| compound | space group | system | functional | remark | result |
|---|---|---|---|---|---|
| monoclinic In3GaAs3Sb | Pm, no. 6 | - | SOGGA | without LO-TO splitting | highest zone-center phonon frequency 227 cm⁻¹ |
| In3Ga2P2Sb3 | C2 | +1.6% biaxial strain in the (010) plane | DFT (LDA) | - | computed band gap 0.00 eV |
| NaLiBaSnO4 | I-4 | - | DFT-r2SCAN | - | density 4.881 g/cm³; mean distance to the nearest neighbour 2.110 Å; lattice constant a 5.712 Å; lattice constant c 7.298 Å; mean distance from Li to its 4 nearest neighbours 2.034 Å; mean distance from Na to its 4 nearest neighbours 2.322 Å |
| hexagonal K2Ag2SeTe | P-6m2, no. 187 | - | AM05 | - | lowest optical phonon at the zone centre (negative if imaginary) 39.31 cm⁻¹ |
| K2HgSnSe4 | I-42m | -1.5% biaxial strain in the (001) plane | DFT-HSE06 | - | strain normal to the (001) plane 0.335 % |
| Sr9P5N | Cm | - | DFT (LDA) | doubtful: it includes the strain energy of another functional's geometry | formation energy -1.00 eV per atom |
| orthorhombic Ti2V2CN | Imm2, no. 44 | - | MACE-MPA-0 (machine-learned potential) | without LO-TO splitting | highest zone-center phonon frequency 656 cm⁻¹ |
| tetragonal MnVCo6Al4 | I4/mmm, no. 139 | - | DFT (LDA) | doubtful: it includes the strain energy of another functional's geometry | formation energy -0.45 eV per atom |